Task: estimate the transition-state theory on optB88-vdW//r2SCAN+rVV10 result for the reaction Ru(tmm)(CO)3 → RuC7H6O3* (in which the surface's O-H bond parts; Ru(tmm)(CO)3 = tricarbonyl(trimethylenemethane)ruthenium) at a full inhibitor layer of (dimethylamino)trimethylsilane (bound by SiMe3(NMe2) + H* → SiC3H9* + C2H7N; 3.1 per nm²) on hydroxylated (-111) surface of monoclinic HfO2 with terminal and bridging OH coverages of 2.3 and 2.3 nm⁻², respectively (1.31 nm² surface unit cell, gas-phase pressure of 10 Pa) (remark: not checked against measurements; a higher saddle may lie on the way; with estimated vibrations).
Answer: Arrhenius activation energy referenced to the adsorbed state at 250 °C 3.65 eV, lg(k/s⁻¹) for the reaction starting from the adsorbed state, 250 °C -23.8 and log10 of the forward rate per site in s⁻¹ at 250 °C, ignoring the reverse reaction -33.0

Task: estimate the optB88-vdW//r2SCAN+rVV10 result for TiBr4 adsorbed on a full inhibitor layer of (dimethylamino)trimethylsilane (bound by SiMe3(NMe2) + H* → SiC3H9* + C2H7N; 2.8 per nm²) on amorphous SiO2 surface bearing 4.1 OH groups per nm² (lateral cell area: 1.45 nm²) (remark: not checked against measurements; one patch of a glass that a learned potential made; the slab has a lower form).
Answer: energy change on adsorption of the intact molecule (negative if bound) -0.66 eV

Task: estimate the transition-state theory on r2SCAN+rVV10 result for the reaction C8H10N* + H2 → PhNMe2 + H* at a full inhibitor layer of N,N-dimethylaniline (bound by PhNMe2 → C8H10N* + ½ H2; 2.0 per nm²) on bare tungsten(110) (1.48 nm² surface unit cell, gas-phase pressure of 10 Pa) (remark: this method missed its lab check on layers' densities and losses; other bonds change too; the loss may only thin the layer).
Answer: log10 of the net rate per site in s⁻¹ at 150 °C, ignoring competing reactions -25.1, log10 of the net rate per site in s⁻¹ at 250 °C, ignoring competing reactions -16.2, log10 of the net rate per site in s⁻¹ at 350 °C, ignoring competing reactions -10.3 and log10 of the net rate per site in s⁻¹ at 450 °C, ignoring competing reactions -6.4

Task: estimate the transition-state theory on rev-vdW-DF2//r2SCAN+rVV10 result for the reaction Ru(acac)(CO)2* + H2 → RuH(CO)2* + Hacac on TiN(111), with a full layer of O in the places of the next N, and H on one O in three, carrying the product of O-H* + Ru(acac)2(CO)2 → O-Ru(acac)(CO)2* + Hacac (1.62 nm² surface unit cell, gas-phase pressure of 10 Pa) (remark: not checked against measurements; the precursor's own reaction is doubtful).
Answer: Arrhenius activation energy referenced to the adsorbed state at 250 °C 1.00 eV, lg(k/s⁻¹) for the reaction starting from the adsorbed state, 250 °C 0.6, log10 kr (reverse reaction, kr in s⁻¹) at 250 °C 9.7 and log10 of the reactive uptake coefficient at 250 °C -12.4

Q: What does transition-state theory on r2SCAN+rVV10 give for the reaction Ru(tmm)(CO)3 → Ru(tmm)(CO)2* + CO* (Ru(tmm)(CO)3 = tricarbonyl(trimethylenemethane)ruthenium) at a full inhibitor layer of diethyl disulfide (bound by Et2S2 → 2 C2H5S*; 2.5 per nm²), less one molecule per cell, on bare ruthenium(0001) (1.57 nm² surface unit cell, gas-phase pressure of 10 Pa) (remark: not checked against measurements; from a constrained structure, not a true saddle; the inhibitors move aside, over an unknown barrier; with estimated vibrations)?
A: The log10 kr (reverse reaction, kr in s⁻¹) at 250 °C is 10.1 and the log10 of the reactive uptake coefficient at 250 °C is 0.0.

Task: estimate the transition-state theory on optB88-vdW//r2SCAN+rVV10 result for the reaction O-[C3H9Si]* + MoO2(acac)2 → O-MoO(acac)2(O[C3H9Si])* (MoO2(acac)2 = bis(acetylacetonato)dioxomolybdenum) at a full inhibitor layer of (dimethylamino)trimethylsilane (bound by SiMe3(NMe2) + H* → SiC3H9* + C2H7N; 2.7 per nm²), less one molecule per cell, on amorphous Al2O3 surface bearing 7.2 OH groups per nm² (1.11 nm² surface unit cell, gas-phase pressure of 10 Pa) (remark: not checked against measurements; an unconfirmed saddle; crowded by its periodic images; one patch of a glass that a learned potential made; the slab has a lower form; with estimated vibrations).
Answer: lg(k/s⁻¹) for the reaction starting from the adsorbed state, 250 °C -11.5

Task: estimate the transition-state theory on ωB97M-V//r2SCAN+rVV10 result for the reaction [C4H10O3P]H* + Hf(NMe2)4 → [C4H10O3P]Hf(NMe2)3* + HNMe2 (Hf(NMe2)4 = tetrakis(dimethylamido)hafnium) at a full inhibitor layer of butylphosphonic acid (bound by BuPO3H2 + OH* → PC4H10O3* + H2O; 4.5 per nm²), less one molecule per cell, on hydroxylated monoclinic ZrO2(-111), with 4.5 bridging OH per nm² (1.33 nm² cell, gas at 10 Pa) (remark: not checked against measurements; a chelated product may be lower; the reference layer relaxed to a lower form; the top may be a constrained point on the way into the layer; with estimated vibrations).
Answer: log10 of the net rate per site in s⁻¹ at 150 °C, ignoring competing reactions 4.0, log10 of the net rate per site in s⁻¹ at 250 °C, ignoring competing reactions 2.9 and log10 of the net rate per site in s⁻¹ at 350 °C, ignoring competing reactions 1.8

Q: What does r2SCAN+rVV10 give for the reaction C7H15F3NSi* → CH2* + C6H13F3NSi* at a full inhibitor layer of (dimethylamino)dimethyl(3,3,3-trifluoropropyl)silane (bound by SiMe2(C2H4CF3)(NMe2) → SiC7H15NF3* + ½ H2; 2.0 per nm²) on bare Mo(110) (1.54 nm² cell) (remark: this method missed its lab check on layers' densities and losses; the products may lie far above their lowest places; the reference surface relaxed to a lower form)?
A: The ΔEr (products adsorbed on the surface) is -0.35 eV.

Task: estimate the transition-state theory on HSE06-D3(BJ)//r2SCAN+rVV10 result for the reaction Si-H* + MoCl5 → Si-Cl* + MoHCl4 at a full inhibitor layer of butanethiol (bound by BuSH + NH2* → C4H9S* + NH3; 3.4 per nm²) on Si(100)-2×1 fully covered by H–Si–Si–NH2 dimers with the same orientation along the row (1.18 nm² surface unit cell, gas-phase pressure of 10 Pa) (remark: not checked against measurements; from a constrained structure, not a true saddle; its electronic state is in doubt; the true top may be higher; with estimated vibrations).
Answer: lg(k/s⁻¹) for the reaction starting from the adsorbed state, 400 °C 7.8

Q: What does transition-state theory on r2SCAN+rVV10 give for the reaction SiMe2Cl2 → SiMe2Cl* + Cl* (SiMe2Cl2 = dichlorodimethylsilane) on bare copper(111) (0.88 nm² surface unit cell, gas-phase pressure of 10 Pa) (remark: this method missed its lab check on sticking probabilities; the product can fall back, so it assumes a further step that takes 1 s)?
A: The log10 of the net rate per site in s⁻¹ at 150 °C, ignoring competing reactions is -4.4, the log10 of the net rate per site in s⁻¹ at 250 °C, ignoring competing reactions is -3.5, the log10 of the net rate per site in s⁻¹ at 350 °C, ignoring competing reactions is -3.4 and the log10 of the net rate per site in s⁻¹ at 450 °C, ignoring competing reactions is -4.4.

Task: estimate the transition-state theory on ωB97M-V//r2SCAN+rVV10 result for H2 adsorbed on amorphous TiO2 with 4.1 OH/nm² after CpRu(CO)2Et reacts as O-H* + RuCpEt(CO)2 → O-Ru(C5H5)(CO)2* + C2H6 (lateral cell area: 1.46 nm²) (remark: not checked against measurements; one patch of a glass that a learned potential made).
Answer: log10[k_des,mol (s⁻¹)] at 150 °C 12.9, log10[k_des,mol (s⁻¹)] at 250 °C 13.0, log10[k_des,mol (s⁻¹)] at 350 °C 13.0 and log10[k_des,mol (s⁻¹)] at 450 °C 13.0

Task: estimate the optB88-vdW//r2SCAN+rVV10 result for the reaction F* + Hf(NEtMe)4 → NEtMe* + HfF(NEtMe)3 (Hf(NEtMe)4 = tetrakis(ethylmethylamido)hafnium) on amorphous Si3N4 bearing 4.3 fluorine atoms and 4.3 NH groups per square nanometer (lateral cell area: 1.16 nm²) (remark: not checked against measurements; its edge-sharing tetrahedra may be unusually reactive; one patch of a glass that a learned potential made; the slab has a lower form).
Answer: energy of the adsorbed products relative to the separated reactants -1.71 eV, overall reaction energy, separated reactants to separated products -0.53 eV and desorption energy E_des of the gas-phase product 1.18 eV

Q: What does transition-state theory on r2SCAN+rVV10 give for the reaction Ru(acac)2* + H2 → RuH(acac)* + Hacac on amorphous WO3 with 4.1 OH per nm² (a model of tungsten's native oxide), carrying the product of O-H* + Ru(acac)3 → O-Ru(acac)2* + Hacac (1.46 nm² surface unit cell, gas-phase pressure of 10 Pa) (remark: not checked against measurements; an approximate top, which may be no true saddle; an unconfirmed saddle; one patch of a glass that a learned potential made; the precursor's own reaction is doubtful; with estimated vibrations)?
A: The Arrhenius activation energy referenced to the adsorbed state at 250 °C is 1.44 eV, the log10 A (s⁻¹), reaction from the adsorbed state, 250 °C is 11.5, the lg(k/s⁻¹) for the reaction starting from the adsorbed state, 250 °C is -2.4, the log10 kr (reverse reaction, kr in s⁻¹) at 250 °C is 8.0 and the log10 of the reactive uptake coefficient at 250 °C is -15.6.

Task: estimate the r2SCAN+rVV10 result for the reaction SiMe2(NMe2)2 → SiMe2(NMe2)* + NMe2* (SiMe2(NMe2)2 = bis(dimethylamino)dimethylsilane) on bare cubic TaN(100), distorted (1.54 nm² cell) (remark: this method missed its lab check on barriers; a structure isn't fully relaxed; the ideal slab's distortion is peculiar to this cell).
Answer: reaction barrier from the adsorbed state 0.09 eV and ΔETS (vs. separated reactants) -2.43 eV

Q: What does transition-state theory on optB88-vdW//r2SCAN+rVV10 give for the reaction O-H* + Hf(NMe2)4 → O-Hf(NMe2)3* + HNMe2 (Hf(NMe2)4 = tetrakis(dimethylamido)hafnium) at a full inhibitor layer of 3-hexyne (bound by hexyne + H* → C6H11*; 2.8 per nm²), less one molecule per cell, on wurtzite-structure (B4) CoO(0001) with 5.7 bridging OH per nm², standing in for the native oxide of cobalt (1.40 nm² surface unit cell, gas-phase pressure of 10 Pa) (remark: not checked against measurements; from a constrained structure, not a true saddle; the separated products may be too high; the top may be a constrained point on the way into the layer; this method nearly closes the oxide's gap; with estimated vibrations)?
A: The log10 of the net rate per site in s⁻¹ at 150 °C, ignoring competing reactions is 0.5, the log10 of the net rate per site in s⁻¹ at 250 °C, ignoring competing reactions is -0.2 and the log10 of the net rate per site in s⁻¹ at 350 °C, ignoring competing reactions is -0.6.

Task: estimate the r2SCAN+rVV10 result for the reaction C4H9S* + H2 → BuSH + H* at a full inhibitor layer of butanethiol (bound by BuSH + OH* → C4H9S* + H2O; 3.8 per nm²) on disordered RuO2 layer on Ru(0001), with 3.8 OH per nm² (a model of ruthenium's native oxide) (1.57 nm² cell) (remark: this method missed its lab check on layers' densities and losses; one patch of a glass that a learned potential made).
Answer: ΔE_rxn (separated reactants → separated products, surface annealed) 1.27 eV